DFT results

According to TASK, oxygen interstitial close to the amorphous La$_2$O$_3$/amorphous SiO$_2$ interface (4.8 Å into amorphous SiO$_2$ from interface 2, bonded to 1 O + 1 Si at charge 0 and to 2 Si at charge -2) (remark: one site in one model; shallow levels aren't counted; includes a wider rearrangement of the stack; the defect moves or rebonds away from this site; its depth differs with its charge) has a stable charge across the gap of amorphous La2O3 of -2 e.